DFT results

With rVV10, we obtain for a two-dimensional (2D) nanosheet of rhombohedral molybdenum(IV) sulfide (thickness of 3 layers) a mean distance to the nearest neighbour of 2.435 Å, a height between the outermost atoms of 15.50 Å and a mean spacing of the layers of 6.175 Å. Calculations on the (100) surface of θ-Al2O3 (C2/m) (5.7 Å film) with PBEsol yield a mean distance to the nearest neighbour of 1.789 Å, a distance between the film's outermost nuclei of 3.902 Å and a shortest distance between two atoms of 1.771 Å. Calculations on a slab model of the (11$\bar{2}$0) surface of germanium(II) telluride (GeTe) (approx. thickness 13 Å, Pb instead of the outermost Ge) with PBE yield a mean distance to the nearest neighbour of 2.911 Å, a height between the outermost atoms of 11.09 Å and a distance from a replaced site to the nearest atom of the rest of the film of 3.025 Å. Calculations on the (11$\bar{2}$0) hexagonal CaCdAsBr surface (P$\bar{6}$m2) (9.6-Å-thick slab) with PBEsol yield a mean distance to the nearest neighbour of 2.686 Å, a distance between the film's outermost nuclei of 7.857 Å and a shortest distance between two atoms of 2.536 Å. With PBE, we obtain for a slab model of the (110) surface of TaTiRu$_2$ (approx. thickness 9 Å, Co instead of the outermost Ru) a mean distance to the nearest neighbour of 2.564 Å, a height between the outermost atoms of 6.596 Å and a distance from a replaced site to the nearest atom of the rest of the film of 2.450 Å. With PBEsol, we obtain for the (0001) surface of Ti3Al (P63/mmc) (6.9 Å film) a mean distance to the nearest neighbour of 2.775 Å, a distance between the film's outermost nuclei of 4.674 Å and a shortest distance between two atoms of 2.742 Å. With rev-vdW-DF2, we obtain for a two-dimensional (2D) nanosheet of monoclinic ordered GeS$_{0.5}$Se$_{0.5}$ (P2$_1$/m) (thickness of 2 layers) a mean distance to the nearest neighbour of 2.478 Å, a height between the outermost atoms of 8.169 Å and a mean spacing of the layers of 5.474 Å. Calculations on the (110) cubic NiSiAs surface (F$\bar{4}$3m) (5.9-Å-thick slab) with LDA yield a mean distance to the nearest neighbour of 2.325 Å, a distance between the film's outermost nuclei of 4.030 Å and a shortest distance between two atoms of 2.235 Å.